r2SCAN+rVV10 predicts that the etch step *Sr + *OH + HF(g) + H2O(g) → *Sr-F + H2O(g) + H2O(g) (HF turning OH into H2O, with H2O as the proton's relay, with its F going to Sr) on hydroxylated tetragonal SrTiO3(001), SrO-ended, with 3.3 OH that bridge two Sr and 3.3 lattice OH per nm² (1.21 nm² cell) (remark: the saddle covers only a later part of the step; the saddle may be that of another motion; the surface is metastable, as it has a lower form) has a Bader charge of the reacting F atom at the transition state of -0.85 e.
r2SCAN+rVV10 gives the etch step *MoF2 + *F → MoF3(g) (the Mo is an adatom, and takes F from the terrace) on Mo(110) with 0.9×10¹⁴ cm⁻² F adsorbed on the terrace (in-plane supercell area: 1.12 nm2) a Bader charge of the reacting F atom at the transition state of -0.73 e.
r2SCAN+rVV10 predicts that the ligand transfer F* + SiCl2(CH3)2 → Cl* + SiFCl(CH3)2, which hands Cl to a top Y atom (originally bonded to 3 O and 3 F) on fluorinated bixbyite Y2O3(111), with 3.1 F per nm² (1.94 nm² cell) has a Bader charge of the reacting F atom at the transition state of -0.90 e, a Bader charge of the reacting Si atom at the transition state of 2.95 e and a Bader charge of the reacting Cl atom at the transition state of -0.77 e.
r2SCAN+rVV10 gives the ligand transfer F* + Hacac → acac* + HF, which hands acac to a top Zn atom (originally bonded to 4 F and 1 O) on fluorinated wz-ZnO(10-10), 11.9 F nm⁻² (in-plane supercell area: 1.34 nm2) (remark: the surface is metastable, as it has a lower form) a Bader charge of the reacting F atom at the transition state of -0.76 e and a Bader charge of the reacting H atom at the transition state of 0.68 e.
r2SCAN+rVV10 gives the etch step *RuO + *F → RuOF(g) (the Ru is an adatom, and takes F from the terrace) on Ru(0001) with 1.0×10¹⁴ cm⁻² F adsorbed on the terrace (in-plane supercell area: 1.01 nm2) (remark: the saddle may be that of another motion) a Bader charge of the reacting F atom at the transition state of -0.66 e.
r2SCAN+rVV10 predicts that the ligand transfer F* + SiHCl(CH3)2 → Cl* + SiHF(CH3)2, which hands Cl to a top Al atom (originally bonded to 3 O and 3 F) on fluorinated α-Al2O3(0001) with 15.3×10¹⁴ F/cm² (in-plane supercell area: 1.37 nm2) has a Bader charge of the reacting F atom at the transition state of -0.92 e, a Bader charge of the reacting Si atom at the transition state of 2.89 e and a Bader charge of the reacting Cl atom at the transition state of -0.76 e.
r2SCAN+rVV10 predicts that the etch step *NbOF + *F → NbOF2(g) (the Nb is an adatom, and takes F from the terrace) on Nb(110) with 7.3×10¹⁴ cm⁻² F adsorbed on the terrace (in-plane supercell area: 1.23 nm2) has a Bader charge of the reacting F atom at the transition state of -0.78 e.
r2SCAN+rVV10 predicts that the etch step *RhF + *F → RhF2(g) (the Rh is an adatom, and takes F from the terrace) on Rh(111) with 4.0×10¹⁴ cm⁻² F adsorbed on the terrace (in-plane supercell area: 0.99 nm2) (remark: r2SCAN+rVV10's magnetism here may be an artefact; the saddle may be that of another motion) has a Bader charge of the reacting F atom at the transition state of -0.59 e.
r2SCAN+rVV10 gives the etch step HF(g) → F (on 3 Cu) + H (on 3 Cu) (HF breaking its H-F bond) on clean Cu(111) (in-plane supercell area: 0.88 nm2) a Bader charge of the reacting F atom at the transition state of -0.67 e and a Bader charge of the reacting H atom at the transition state of 0.14 e.
r2SCAN+rVV10 predicts that the reaction F* + aniline → NHPh* + HF on TiN(111), with a full layer of F in the places of the next N (0.93 nm² cell) has a Bader charge of the reacting F atom at the transition state of -0.76 e, a Bader charge of the reacting N atom at the transition state of -1.31 e and a Bader charge of the reacting H atom at the transition state of 0.68 e.
r2SCAN+rVV10 gives the ligand transfer F* + HCl → Cl* + HF, which hands Cl to a top Hf atom (originally bonded to 6 F) on amorphous HfF4 (1.39 nm² cell) (remark: one site of one small amorphous model) a Bader charge of the reacting F atom at the transition state of -0.69 e, a Bader charge of the reacting Hf atom at the transition state of 2.87 e, a Bader charge of the reacting H atom at the transition state of 0.52 e and a Bader charge of the reacting Cl atom at the transition state of -0.48 e.
r2SCAN+rVV10 predicts that the etch step *IrF3 + *F → IrF4(g) (the Ir is an adatom, and takes F from the terrace) on Ir(111) with 8.8×10¹⁴ cm⁻² F adsorbed on the terrace (in-plane supercell area: 1.02 nm2) has a Bader charge of the reacting F atom at the transition state of -0.57 e.
r2SCAN+rVV10 predicts that the ligand transfer F* + SiCl4 → Cl* + SiFCl3, which hands Cl to a top Hf atom (originally bonded to 5 F and 3 O; already with 2 Cl in place of as many F; already 2.8 Å from its original site) on fluorinated (-111)-oriented slab of monoclinic HfO2 with 18.3 × 10¹⁴ fluorine atoms per cm² (in-plane supercell area: 1.31 nm2) (remark: the starting surface has a lower form; the surface is metastable, as it has a lower form) has a Bader charge of the reacting F atom at the transition state of -0.87 e, a Bader charge of the reacting Si atom at the transition state of 3.04 e and a Bader charge of the reacting Cl atom at the transition state of -0.63 e.
r2SCAN+rVV10 gives the ligand transfer F* + AlCl(CH3)2 → CH3* + AlFCl(CH3), which hands CH3 to a top Zn atom (originally bonded to 5 F) on ZnF2(110) (1.65 nm² cell) a Bader charge of the reacting F atom at the transition state of -0.85 e, a Bader charge of the reacting Al atom at the transition state of 2.51 e and a Bader charge of the reacting C atom at the transition state of -0.50 e.
r2SCAN+rVV10 gives the ligand transfer F* + Al(CH3)3 → CH3* + AlF(CH3)2, which hands CH3 to a top Ga atom (originally bonded to 3 F and 2 O) on fluorinated β-Ga2O3(010) with 11.6 F/nm² (in-plane supercell area: 1.37 nm2) (remark: the saddle may be that of another motion; the surface is metastable, as it has a lower form) a Bader charge of the reacting F atom at the transition state of -0.78 e, a Bader charge of the reacting Al atom at the transition state of 2.40 e and a Bader charge of the reacting C atom at the transition state of -0.36 e.
r2SCAN+rVV10 gives the ligand transfer F* + HCl → Cl* + HF, which hands Cl to a top In atom (originally bonded to 6 F) on InF3 surface with (01-12) orientation (in-plane supercell area: 1.17 nm2) a Bader charge of the reacting F atom at the transition state of -0.75 e, a Bader charge of the reacting H atom at the transition state of 0.42 e and a Bader charge of the reacting Cl atom at the transition state of -0.36 e.